Computed values

Q: What does optB86b-vdW give for monoclinic TiZn2Si (C2/m, No. 12)?
A: The density of states within about 0.4 eV of the Fermi level is 0.351 states/eV per atom.

Q: What does GGA-PBEsol give for cubic ordered Sc3Si0.5Ge0.5C (Fm-3m, No. 225)?
A: The density of states within about 0.4 eV of the Fermi level is 0.432 states/eV per atom, the shear modulus (Hill average) is 91.66 GPa, the Young's modulus (Hill average) is 216.9 GPa, the highest zone-centre vibration of the computed cell is 581.2 cm⁻¹, the energy of mixing from Sc3SiC and Sc3GeC in the Pm-3m structure is 0.031 meV/atom and the Poisson's ratio (Hill average) is 0.183.

Q: What does r²SCAN give for tetragonal Mn2AgAl3 (P4/mmm, No. 123)?
A: The density of states within about 0.4 eV of the Fermi level is 0.402 states/eV per atom, the spin polarisation near the Fermi level is -11.48 % and the largest spin moment on one atom is 2.835 μB.

Q: What does DFT-LDA give for monoclinic La3SbBiAs (C2/c, No. 15) (at 2 GPa)?
A: The density of states within about 0.4 eV of the Fermi level is 0.210 states/eV per atom.

Q: What does PBEsol+SOC give for ScTiFe2Re2 (Imm2)?
A: The density of states within about 0.4 eV of the Fermi level is 1.020 states/eV per atom, the largest spin moment on one atom is 1.687 μB and the largest orbital moment on one atom, in size is 0.062 μB.

Q: What does r²SCAN give for rhombohedral Sn3C3Pb2 (R3m, No. 160)?
A: The density of states within about 0.4 eV of the Fermi level is 0.269 states/eV per atom and the highest zone-centre vibration of the computed cell is 1406 cm⁻¹.

Task: estimate the GGA-PBEsol result for tetragonal MnCu (P4/mmm, No. 123) (lattice fixed to that of MnPd).
Answer: density of states within about 0.4 eV of the Fermi level 0.678 states/eV per atom, highest zone-centre vibration of the computed cell 207.1 cm⁻¹ and largest spin moment on one atom 3.684 μB

Task: estimate the WC result for CaLaGaSi (Amm2).
Answer: density of states within about 0.4 eV of the Fermi level 0.554 states/eV per atom